First-principles data

Task: estimate the r2SCAN shifted to the HSE06 gap result for Co<sub>3</sub>Rb<sub>2</sub>S<sub>4</sub> (space group Ibam).
Answer: n<sub>a</sub>(589 nm) 2.66, index of refraction for b-polarized light (589 nm) 2.57 and refractive index n<sub>c</sub> at 589 nm 2.14

Q: What does r2SCAN shifted to the HSE06 gap give for MgZnS<sub>2</sub>O<sub>8</sub> (space group P2<sub>1</sub>/c)?
A: The index of refraction for b-polarized light (589 nm) is 1.63, the n<sub>a</sub>(589 nm) is 1.64 and the refractive index at 589 nm normal to the ab plane is 1.65.

Task: estimate the r2SCAN shifted to the HSE06 gap+SOC result for Bi<sub>2</sub>BaF<sub>8</sub> (space group C2/m).
Answer: principal index of refraction at λ = 589 nm with vibration direction 50° from c 1.79, index of refraction for b-polarized light (589 nm) 1.81 and principal refractive index at 589 nm (40° from a) 1.81

Task: estimate the r2SCAN+rVV10 shifted to the HSE06 gap result for FrIn3Cl8 (space group P-3m1).
Answer: ordinary refractive index at 589 nm 1.68 and refractive index n<sub>c</sub> at 589 nm 1.75

Task: estimate the r2SCAN+rVV10 shifted to the HSE06 gap result for C<sub>12</sub>H<sub>12</sub>Cl<sub>3</sub>N<sub>2</sub>Sb (space group P-1).
Answer: principal index of refraction at λ = 589 nm with vibration direction 20° from c 1.75, refractive index at 589 nm nearly normal to the bc plane 1.97 and index of refraction for b-polarized light (589 nm) 1.99

Q: What does r2SCAN+rVV10 shifted to the HSE06 gap give for BSeF (space group C2/m)?
A: The principal index of refraction at λ = 589 nm with vibration direction 44° from c is 1.90, the principal refractive index at 589 nm (43° from a) is 2.07 and the index of refraction for b-polarized light (589 nm) is 2.37.

Task: estimate the r2SCAN shifted to the HSE06 gap result for RhNaRb<sub>2</sub>H<sub>6</sub> (space group P-3m1).
Answer: ordinary refractive index at 589 nm 1.72 and refractive index n<sub>c</sub> at 589 nm 1.74

Task: estimate the r2SCAN shifted to the HSE06 gap result for K<sub>2</sub>RbGeF<sub>8</sub> (space group P2/m).
Answer: index of refraction for b-polarized light (589 nm) 1.39, refractive index at 589 nm nearly normal to the ab plane 1.39 and principal refractive index at 589 nm (5° from a) 1.54

Q: What does r2SCAN+rVV10 shifted to the HSE06 gap give for CsC<sub>3</sub>N<sub>3</sub>Se<sub>3</sub> (space group C2/c)?
A: The principal index of refraction at λ = 589 nm with vibration direction 30° from c is 1.80, the index of refraction for b-polarized light (589 nm) is 2.17 and the principal refractive index at 589 nm (33° from a) is 3.63.

Task: estimate the r2SCAN+rVV10 shifted to the HSE06 gap result for MgBr<sub>2</sub>·2H<sub>2</sub>O (space group C2/m).
Answer: principal index of refraction at λ = 589 nm with vibration direction 38° from c 1.67, index of refraction for b-polarized light (589 nm) 1.68 and principal refractive index at 589 nm (47° from a) 1.75

Q: What does r2SCAN+U shifted to the HSE06 gap give for Co2PaOsO8 (space group Cmmm)?
A: The n<sub>a</sub>(589 nm) is 4.99, the index of refraction for b-polarized light (589 nm) is 2.98 and the refractive index n<sub>c</sub> at 589 nm is 2.94.

Task: estimate the r2SCAN shifted to the HSE06 gap result for NbO<sub>5</sub>P (space group Pna2<sub>1</sub>).
Answer: n<sub>a</sub>(589 nm) 1.92, index of refraction for b-polarized light (589 nm) 1.94 and refractive index n<sub>c</sub> at 589 nm 2.00

Q: What does r2SCAN+rVV10 shifted to the HSE06 gap give for C7H10I2N2OSe (space group P-1)?
A: The n (λ = 589 nm, E at 21° to b) is 1.67, the principal index of refraction at λ = 589 nm with vibration direction 47° from c is 2.00 and the principal refractive index at 589 nm (35° from a) is 2.80.

Q: What does r2SCAN+rVV10 shifted to the HSE06 gap give for AlAgBr<sub>2</sub>Cl<sub>2</sub> (space group P1)?
A: The principal index of refraction at λ = 589 nm with vibration direction 16° from c is 1.77, the principal refractive index at 589 nm (20° from a) is 1.79 and the n (λ = 589 nm, E at 41° to b) is 1.81.

Task: estimate the r2SCAN shifted to the HSE06 gap result for ScNaS<sub>2</sub> (space group R-3m).
Answer: ordinary refractive index at 589 nm 2.51 and refractive index n<sub>c</sub> at 589 nm 2.30

Task: estimate the r2SCAN shifted to the HSE06 gap result for SrRbPO<sub>4</sub> (space group Pnma).
Answer: n<sub>a</sub>(589 nm) 1.67, index of refraction for b-polarized light (589 nm) 1.66 and refractive index n<sub>c</sub> at 589 nm 1.67

Q: What does r2SCAN shifted to the HSE06 gap give for HfSr<sub>7</sub>N<sub>6</sub> (space group Pbcn)?
A: The n<sub>a</sub>(589 nm) is 2.60, the index of refraction for b-polarized light (589 nm) is 2.55 and the refractive index n<sub>c</sub> at 589 nm is 2.58.

Task: estimate the r2SCAN+rVV10 shifted to the HSE06 gap result for AgSbP<sub>2</sub>S<sub>6</sub> (space group P-1).
Answer: n (λ = 589 nm, E at 35° to b) 2.76, principal index of refraction at λ = 589 nm with vibration direction 42° from c 3.08 and principal refractive index at 589 nm (20° from a) 3.15

Q: What does r2SCAN+rVV10 shifted to the HSE06 gap give for C<sub>10</sub>H<sub>4</sub>Cl<sub>8</sub>N<sub>2</sub>Zn (space group P4<sub>2</sub>nm)?
A: The ordinary refractive index at 589 nm is 1.88 and the refractive index n<sub>c</sub> at 589 nm is 1.81.

Q: What does r2SCAN+rVV10 shifted to the HSE06 gap give for CuC<sub>6</sub>O<sub>6</sub>S<sub>2</sub>F<sub>4</sub>·6H<sub>2</sub>O (space group P-1)?
A: The principal refractive index at 589 nm (46° from a) is 1.47, the principal index of refraction at λ = 589 nm with vibration direction 50° from c is 1.64 and the n (λ = 589 nm, E at 37° to b) is 1.64.

Q: What does r2SCAN shifted to the HSE06 gap give for Gd2Ta2O7Cl2 (space group C2/m)?
A: The principal index of refraction at λ = 589 nm with vibration direction 40° from c is 2.11, the principal refractive index at 589 nm (16° from a) is 2.14 and the index of refraction for b-polarized light (589 nm) is 2.15.

Q: What does r2SCAN+rVV10 shifted to the HSE06 gap give for Bi<sub>2</sub>Ca<sub>2</sub>Ba<sub>2</sub>Se (space group I4/mmm)?
A: The ordinary refractive index at 589 nm is 3.83 and the refractive index n<sub>c</sub> at 589 nm is 3.93.

Q: What does r2SCAN+rVV10 shifted to the HSE06 gap give for PuBr<sub>2</sub>Cl<sub>2</sub> (space group Cmmm)?
A: The n<sub>a</sub>(589 nm) is 1.99, the index of refraction for b-polarized light (589 nm) is 2.30 and the refractive index n<sub>c</sub> at 589 nm is 2.23.

As measured, Ta2O5 (phase not stated) has a refractive index of 2.28 (at 400 nm).
Q: What does r2SCAN shifted to the HSE06 gap give for Ta2O5 (space group Cm)?
A: The refractive index at 589 nm nearly normal to the bc plane is 2.11, the index of refraction for b-polarized light (589 nm) is 2.14 and the principal index of refraction at λ = 589 nm with vibration direction 6° from c is 2.27.